Simulation summary

## B2 TiRu (Pm-3m), (110) surface, ending in TiRu over TiRu
r2SCAN results
work function: 4.52 eV

## SrCa2Zn4 (Immm, no. 71), (011)-oriented surface, terminated by a half layer of Sr, with Zn beneath
r2SCAN results
work function: 2.94 eV

## Ca2SnO4 (calcium orthostannate) (Imma, no. 74), O vacancy, lattice site 8h, frac. coords 0 0.04 0.25, in the growth limit where the defect forms most readily
r²SCAN with HSE06 band edges results
remark: further charges may be stable
formation energy with Fermi level in mid gap: 0.84 eV

## brannerite-type zinc metavanadate, (100)-oriented surface, terminated by a half layer of Zn, with O beneath, from the bulk band edges
r2SCAN results
electron affinity: 5.04 eV